monoclinic hafnium oxide (space group P2₁/c, #14), niobium–nitrogen defect pair (Nb_Hf–Nᵢ), +1 charge state, S = 1/2, symmetry close to C1 / DD-PBE0 on HSE06 geometries (remark: this charge is never the stable one) / total net spin on hafnium atoms: 0.02 electrons / total net spin on nitrogen atoms: 0.55 electrons / total net spin on niobium atoms: -0.02 electrons / total net spin on oxygen atoms: 0.46 electrons